Compound  Theory  Remark  Electronic reaction energy [eV]  Reaction free energy with each gas at 1 bar (200 °C) [eV]  Reaction free energy with each gas at 1 bar (300 °C) [eV]  Reaction free energy with each gas at 1 bar (400 °C) [eV]
reaction Ni(CH2CHCH2)Cp(g) + 8 H2O2(g) → Ni(s) + 8 CO2(g) + 13 H2(g)  r²SCAN+rVV10//rev-vdW-DF2  this method missed its lab check, putting depositions too far uphill  -21.35  -30.28  -31.64  -33.02
balanced reaction WCl$_{6}$(g) + 3 CH$_{3}$CH$_{2}$OH(g) ⟶ W(s) + 6 HCl(g) + 3 CH$_{3}$CHO(g)  r²SCAN+rVV10//rev-vdW-DF2  this method missed its lab check, putting depositions too far uphill  4.23  -0.07  -0.80  -1.53